crystal & space group & case & method & remark & result \\
\hline
gas-phase reaction La(NMe2)3 → LaH(NMe2)2 + MeN=CH2 & - & - & CCSD(T)//PBE0-D3(BJ) & not checked against measurements & 298 K reaction enthalpy 188.3 kJ mol⁻¹ \\
β-Si3N4(0001) with 6.0 NH2 and 6.0 NH per nm² & - & reaction N-AlCl2* + NH3 → N-AlCl(NH2)* + HCl (co-reactant's ligand exchange; following N-H* + AlCl3 → N-AlCl2* + HCl; the grafted Al is bonded to one N and two NH2 of the surface), 1.50 nm² cell & transition-state theory on ωB97M-V//r2SCAN+rVV10 & r2SCAN+rVV10 missed its lab check on barriers; the products lie above the transition state & decadic logarithm of the kinetic constant in 1/s for an intermediate crossing the barrier at 300 °C 5.7; decadic logarithm of the kinetic constant in 1/s for an intermediate crossing the barrier at 400 °C 6.8 \\
F atom elimination from SnF(OH)$_3$ upon gas-phase electron capture to leave the Sn(OH)$_3$⁻ anion & - & - & B2GP-PLYP-D3(BJ)//ωB97X-D3(BJ) & not checked against measurements & thermodynamic threshold energy at 0 K 1.75 eV \\
O vacancy with 2 added F atoms near the amorphous HfO$_2$/amorphous InGaZn$_4$O$_7$ interface & - & depth in a-InGaZn$_4$O$_7$ = 0.9 Å, relative to interface 2 & HSE & one site in one model; a nearby site is lower; a lower state of another sort isn't counted; a lower structure may be missing; not checked against measurements & reaction energy of passivation with F$_2$ as the atomic reservoir, E$_F$ at midgap of amorphous InGaZn$_4$O$_7$ (negative if exothermic) -6.92 eV; ΔE for passivation by 2 HF with H$_2$ released, negative if exothermic, E$_F$ at mid-gap of a-InGaZn$_4$O$_7$ -1.11 eV \\
the gas-phase reaction HfCl3(OiPr) → HfCl2(OiPr) + Cl & - & - & r2SCAN-D4//PBE0-D3(BJ) & not checked against measurements & bond-breaking enthalpy at 298 K 511.0 kJ mol⁻¹ \\
cubic molybdenum & Im$\bar{3}$m & P–vacancy complex, phosphorus uptake from PH$_3$ with H$_2$ evolution, at a site bordered by 14 Mo, counting the cost of creating the vacancy & r²SCAN & not checked against measurements & energy of solution ΔE$_{sol}$ (ZPE not included) 0.08 eV; dissolution energy including zero-point vibrational energy -0.13 eV \\
gaseous Zn(NEtMe) & - & name: (ethylmethylamido)zinc & binary-encounter-Bethe (BEB) theory on Hartree-Fock orbitals with an ωB97M-V threshold & not checked against measurements & electron-impact TICS at 8 eV 0.106 Å²; electron-impact TICS at 10 eV 0.716 Å²; electron-impact TICS at 12 eV 1.37 Å²; electron-impact TICS at 15 eV 2.64 Å²; electron-impact TICS at 20 eV 5.38 Å²; electron-impact TICS at 30 eV 9.40 Å² \\
amorphous InGaZnO4 of low density (5.24 g/cm³) & - & O atom (of a hydroxyl; neighbours Zn at 1.95 Å (which has 4 O), In at 2.19 Å (6 O); H at 0.963 Å; 0.96 Å from the defect) at interstitial H (charge -1; as a hydroxyl; nearest metals Zn at 2.5 Å, Ga at 2.7 Å, In at 2.9 Å, Ga at 3.3 Å and Ga at 3.6 Å) & r2SCAN ΔSCF & a learned potential made the glass; metals trap two of the electrons, and in HSE06 such forms are almost never as stable as charge +1; includes a lasting rearrangement of the glass; without the cell's charged background, about 0.2 eV higher per unit of positive charge & O 1s core-level binding energy shift relative to the O average in the defect-free film 0.90 eV \\
4H-silicon carbide & - & $\mathrm{F_{C}}$–$\mathrm{V_{Si}}$, hexagonal (h) Si site and quasicubic (k) C site, spin moment 1 μB (q = -2) and 0 μB (q = -3), metastable at q = -3 & HSE06 + one-dimensional multiphonon theory & the carrier changes its orbital on the way; such values missed their lab check badly, and real capture can be far faster & electron capture cross-section σ$_n$ at 300 K via direct multiphonon emission, defect charge q = -2 before capture 9.6e-21 cm²; electron capture cross-section σ$_n$ at 150 K via direct multiphonon emission, defect charge q = -2 before capture 9.2e-22 cm²; electron capture cross-section σ$_n$ at 450 K via direct multiphonon emission, defect charge q = -2 before capture 2.6e-20 cm²; C$_n$ (300 K, direct multiphonon capture, defect charge q = -2 before capture) 1.9e-13 cm³/s; local Arrhenius activation energy of the electron-capture cross-section σ$_n$ at about 300 K, trap charge -2 before capture 0.07 eV \\
gas-phase dissociation AsH2(OtBu) → AsH2 + OtBu & - & - & r2SCAN-D4//ωB97X-D3(BJ) & not checked against measurements & BDE at 0 K 2.58 eV \\
tetragonal niobium trialuminide & I4/mmm & off-stoichiometric, +0.2 at.% Al, Strukturbericht D0_22 & PBEsol + transition-state theory with r2SCAN vibrations & the same calculation in r2SCAN missed its lab check on diffusion in compounds; leaves out a mechanism that could be faster; a lower path may exist & activation energy for net-transport (non-tracer) diffusion of Nb along the c axis at 300 °C 5.73 eV; log10 D_Nb (cm²/s) at 100 °C, ∥ c, net transport, not tracer -77.3; log10 D_Nb (cm²/s) at 300 °C, ∥ c, net transport, not tracer -50.3; log10 D_Nb (cm²/s) at 400 °C, ∥ c, net transport, not tracer -42.8 \\
oxygen vacancy with incorporated nitrogen near the interface of amorphous SiO$_2$ on amorphous InGaZnO$_4$, model 2 & - & depth in a-InGaZnO$_4$ = 0.5 Å, relative to interface 1 & HSE & one site in one model; the glass itself may hold the carrier; includes a wider rearrangement of the stack; this method missed its lab check & trap energy E$_T$ − E$_V$ for the +3/0 transition, with respect to the a-InGaZnO$_4$ valence band 0.97 eV \\
sapphire (alumina) & - & vacancy-mediated Ga diffusion on the Al sublattice, path: the lowest for long-range travel, charge -3 & r²SCAN & a rival form or path lies close; not checked against measurements & minimum eigenvalue of ΔP$_{ij}$ = P$_{ij}$(saddle) − ⟨P$_{ij}$(ground state)⟩, averaged over orientations, P being the elastic dipole tensor (positive for expansion) -1.2 eV; second-largest eigenvalue of the migration dipole tensor P$_{sad}$ − ⟨P$_{gs}$⟩, ground state averaged over its orientations, positive sign for dilation 6.4 eV; largest principal value of the saddle-point elastic dipole tensor relative to the orientationally averaged ground-state dipole tensor (positive for lattice expansion) 19.7 eV \\
native copper oxide modeled as Cu$_2$O(100) with 5.6 bridging OH nm⁻² & - & reaction [C5H7O2]* + Ru(tmm)(CO)3 → [C5H7O2]Ru(tmm)(CO)2* + CO (Ru(tmm)(CO)3 = tricarbonyl(trimethylenemethane)ruthenium) at a full inhibitor layer of acetylacetone (enol) (bound by Hacac + OH* → C5H7O2* + H2O; 2.8 per nm²), surface cell area 1.43 nm² & HSE06-D3(BJ)//r2SCAN+rVV10 & not checked against measurements; the separated products may be too high & reaction energy between isolated reactants and isolated products 1.18 eV \\
one W atom on free-standing monolayer 1H-MoS2 with Re in place of one Mo & - & - & r2SCAN+rVV10 & this method missed its lab check; a lower state that displaces an atom of the sheet isn't counted & E$_{ads}$ at the most favorable site, referenced to the isolated atom, positive for binding 4.63 eV; energy relative to bulk W at its deepest site 3.73 eV; most favorable site energy, adatom on the perfect sheet as reference -2.70 eV \\
AlBrCl* → AlCl* + Br* step on the Al-terminated γ-TiAl(110) slab & - & - & harmonic transition-state theory on r2SCAN+rVV10//rev-vdW-DF2 & the same calculation in rev-vdW-DF2 missed its lab check on barriers; the slab's lower magnetic state isn't used & log10 of the forward rate constant in s⁻¹ at 200 °C 9.3; log10 of the forward rate constant in s⁻¹ at 300 °C 9.9; log10 of the forward rate constant in s⁻¹ at 400 °C 10.3; lg(k$_{rev}$/s⁻¹) at 300 °C, site-normalised, unit coverages 11.4 \\